We ran PBEsol on the (100) face of B19 TiPd (thickness t = 13.6 Å) and found that its work function is 4.26 eV.
We ran PET-OMat-S (machine-learned potential) on the (001) face of Pd8CuGe2 (Immm, #71) (thickness t = 17.2 Å) and found that its surface energy is 1.29 J/m2.
When a Ga_Sn center (4-fold site) in BaIr2Sn2 (Cmme, #67) (sublattice concentration 1/12) is calculated with vdW-DF-cx (remark: doubtful: it includes the strain energy of another functional's geometry), the substitution energy is -0.02 eV.
When B8P2As2BiSb3 (Pm) is calculated with HSE06, the formation energy is 0.21 eV/atom.
We ran PBEsol on the (100) face of RuCu5 (C2/m, #12) (thickness t = 11.5 Å) and found that its surface energy is 1.90 J/m2.
We ran BLYP on ordered BaZn0.25Cd0.75OS (Cm, #8) (remark: doubtful: it includes the strain energy of another functional's geometry) and found that its energy of mixing from BaCdOS and BaZnOS in the P63mc structure is 0.790 meV/atom.
When the (11-20) face of Bi2Sb2Te3 (R-3m, #166) (thickness t = 6.6 Å) is calculated with r²SCAN, the surface energy is 0.37 J/m2.
When Cr2Pd9Sb (P4/mmm) is calculated with HSE06, the density of states within about 0.4 eV of the Fermi level is 0.492 states/eV per atom, the spin polarisation near the Fermi level is 11.63 % and the largest spin moment on one atom is 3.560 μB.
When the (100) face of AgPb2ClBr4 (C2/m, #12) (thickness t = 11.9 Å) is calculated with PBEsol+D3(BJ), the theoretical band gap is 1.90 eV.
We ran HSE06 on a neutral Si vacancy (site 1 of 6) in Si6Ge5Sn (Pm) (24-atom cell, from the pure elements) (remark: doubtful: it includes the strain energy of another functional's geometry) and found that its formation energy is 3.01 eV.
When the (11-20) face of CdGaAsS (R3m, #160) (thickness t = 12.1 Å) is calculated with HSE06, the theoretical band gap is 2.04 eV.
We ran r²SCAN on the (100) face of PbSn2Te3 (Immm, #71) (thickness t = 4.5 Å) and found that its electron affinity is 3.63 eV.
When the (10-11) face of Hf6Zn7 (R-3m, #166) (thickness t = 13.3 Å) is calculated with r2SCAN+rVV10, the density of states within about 0.2 eV of the Fermi level is 0.921 states/eV per atom.
When Ti4Mo2Ge5 (C2/c, #15) is calculated with PBEsol, the density of states within about 0.4 eV of the Fermi level is 0.619 states/eV per atom.
When a V_La× center in CaLa2Si2 (P4/mbm, #127) (30 atoms per supercell, pure elements as reference) is calculated with r²SCAN, the formation energy is 3.47 eV.
When ordered Ta0.5Nb0.5MoC (P3m1, #156) is calculated with r2SCAN+D3(BJ), the density of states within about 0.4 eV of the Fermi level is 0.366 states/eV per atom.
When a Nb_Ta center in ordered Zr0.5Ti0.5TaSi4 (C2, #5) (sublattice concentration 1/6) is calculated with WC, the density of states within about 0.4 eV of the Fermi level is 0.418 states/eV per atom.
When the (010) face of AgHg2InS4 (Cm, #8) (thickness t = 6.2 Å) is calculated with PBEsol, the surface energy is 0.27 J/m2.
When Sn substituting for In in Pu2Pt2In (P4/mbm) (1 in 6) is calculated with PBEsol+SOC (remark: not the ground state), the density of states within about 0.4 eV of the Fermi level is 2.243 states/eV per atom, the net spin moment of the cell is 55.14 μB, the largest spin moment on one atom is 4.521 μB and the largest orbital moment on one atom, in size is 2.618 μB.
When Ti3Ru2 (P4/mmm, #123) is calculated with r²SCAN, the formation energy is -0.68 eV/atom.
We ran DSH on CsLiTlBi (R3m) and found that its theoretical widest gap near the Fermi level is 0.752 eV and its theoretical gap between filled and empty levels is 0.752 eV.
We ran r²SCAN on a neutral N interstitial in Hf4IrZn3 (Pmmm) (32-atom cell, from the pure elements) (remark: doubtful) and found that its formation energy is -1.86 eV.
When an Al_Mo center in MoAs2 (C2/m, #12) (sublattice concentration 1/12) is calculated with OFR2, the density of states within about 0.4 eV of the Fermi level is 0.412 states/eV per atom.
We ran mBEEF on Ta substituting for Hf in YAgHfS4 (Imma) (12.5% Ta) and found that its net spin moment of the cell is 1 μB and its largest spin moment on one atom is 0.561 μB.
We ran r²SCAN on Hf substituting for Sc in Sc2MoAl3 (R-3m) (1 in 16) and found that its substitution energy is 0.04 eV.
When a Pb_Al center in Cr3Si-type Nb3Al (sublattice concentration 1/8) is calculated with r²SCAN, the lattice constant a is 5.205 Å, the mean distance from the doped site to its 12 nearest neighbours is 2.995 Å and the change in volume per atom is 1.314 %.
We ran PBEsol on the (010) face of SnS (P212121, #19) (thickness t = 14.8 Å) and found that its electron affinity is 4.10 eV. In experiments on SnS (Pnma), the electron affinity is 3.65 eV (single crystal, 300 K, XPS and IPES).
When Sc2AsPO6 (R3m) is calculated with rSCAN (remark: doubtful), the electron effective mass is 2.42 m_e.
We ran PBEsol on Ti2CrCN2 (Immm, #71) and found that its longitudinal speed of sound in a polycrystal is 9.526 km/s, its transverse speed of sound in a polycrystal is 5.689 km/s and its elastic Debye temperature is 896.5 K.
When the (110) face of ZrIrPdAl (F-43m, #216) (thickness t = 9.0 Å) is calculated with r2SCAN+rVV10, the work function is 4.21 eV.
When a neutral Li interstitial in GaAlBP3 (Cm) (36-atom cell, from the pure elements) is calculated with BLYP (remark: doubtful: it includes the strain energy of another functional's geometry), the formation energy is 1.21 eV.
When a Fe_Co center (site 2 of 2) in MoCo6Al (P-6m2, #187) (sublattice concentration 1/18) is calculated with PBEsol, the density of states within about 0.4 eV of the Fermi level is 1.208 states/eV per atom, the spin polarisation near the Fermi level is -32.72 %, the net spin moment of the cell is 15.45 μB and the largest spin moment on one atom is 2.062 μB.